Computed values

Crystal, Space group, Case, Functional, Result
trigonal GaAlNAs, P3m1, "+1.6% biaxial strain parallel to (0001), zero out-of-plane strain", PET-MAD-S 1.6 (machine-learned potential), "energy relative to the unstrained cell 5.623 meV/atom; mean in-plane stress, positive in tension 3.378 GPa"
tetragonal MoNi, P4/mmm, (001) plane strained biaxially by +1.6%, DFT (PBEsol), "density of states within about 0.2 eV of the Fermi level 1.015 states/eV per atom; mean Fermi velocity 3.979 10⁵ m/s; energy relative to the unstrained cell 5.782 meV/atom; mean in-plane stress, positive in tension 5.134 GPa"